Formula; Symmetry; Case; Method; Result
CoPt₂Cu; Pmmm; -; HISS; "DOS within ~0.2 eV of E_F 0.296 states/eV per atom; spin polarization near E_F -17.03 %; largest single-site spin moment (m_max) 2.548 Bohr magnetons"
BaMg2Cu2; I4/mmm; -; SG4; DOS within ~0.2 eV of E_F 0.578 states/eV per atom
Mo₄RuAlN₂; P6̄m2; lattice fixed to that of Ti₄RuAlN₂; HISS; DOS within ~0.2 eV of E_F 0.808 states/eV per atom
rutile vanadium dioxide; -; -; DFT-r2SCAN; "DOS within ~0.2 eV of E_F 0.455 states/eV per atom; spin polarization near E_F 100 %; largest single-site spin moment (m_max) 0.960 Bohr magnetons"
In3Se2S2; C2/m; -1.5% biaxial strain in the (001) plane; r2SCAN+D3(BJ); "DOS within ~0.2 eV of E_F 0.177 states/eV per atom; total energy per atom referenced to zero strain 3.741 meV atom⁻¹; mean in-plane stress σ_∥ (positive = tensile) -1.744 GPa"
CaMgGa3; I-4m2; on the lattice of CaZnGa3; DFT-PBEsol; DOS within ~0.2 eV of E_F 0.233 states/eV per atom
Hf₂NbSi; P4/mmm; lattice fixed to that of Hf₂NbGa; DFT (LDA); "DOS within ~0.2 eV of E_F 0.727 states/eV per atom; average Fermi velocity 3.517 10⁵ m/s"
ZrTi₂Si₂; P4/mbm; -; WC; DOS within ~0.2 eV of E_F 0.777 states/eV per atom
W₂IrPt; Cmmm; -; DFT-r2SCAN; "DOS within ~0.2 eV of E_F 0.542 states/eV per atom; orientationally averaged unscreened plasma frequency 6.194 eV; ρ_0λ averaged over transport directions 9.117 10⁻¹⁶ Ω m²"
Ti4GaC2P; P-6m2; -; OFR2; DOS within ~0.2 eV of E_F 0.496 states/eV per atom
Mo₂IrRh; I4/mmm; -; DFT-PBEsol; "DOS within ~0.2 eV of E_F 0.517 states/eV per atom; average Fermi velocity 7.093 10⁵ m/s; Voigt–Reuss–Hill shear modulus 179.9 GPa; modulus of elasticity (Hill average) 454.4 GPa; elastic modulus C11 458.4 GPa; elastic modulus C12 273.0 GPa"
Nb2Pt; P4/nmm; -; DFT-r2SCAN; DOS within ~0.2 eV of E_F 0.770 states/eV per atom
Ag4CaAs2; R-3m; -; DFT (LDA); DOS within ~0.2 eV of E_F 0.128 states/eV per atom
Mn₃N; P6̄m2; -; DFT (LDA); "DOS within ~0.2 eV of E_F 0.643 states/eV per atom; average Fermi velocity 3.495 10⁵ m/s"
NbP₄; C2/c; lattice fixed to that of MoP₄; DFT-PBEsol; DOS within ~0.2 eV of E_F 0.416 states/eV per atom
SmSb2O4Br; P4/mmm; -; DFT-PBEsol; "DOS within ~0.2 eV of E_F 0.767 states/eV per atom; spin polarization near E_F 99.95 %; Voigt–Reuss–Hill shear modulus 43.65 GPa; modulus of elasticity (Hill average) 110.1 GPa; elastic modulus C11 172.8 GPa; elastic modulus C12 94.24 GPa"